{"compound": "IBrCl2", "space_group": "#8", "method": "RPA@r2SCAN", "remark": "doubtful: it includes the strain energy of another functional's geometry", "mixing energy relative to ICl and BrCl in the Cm structure [meV per atom]": 38.96}